Eu2H3I [P-3m1] | WC | total magnetic moment per atom: 2.33 μB/atom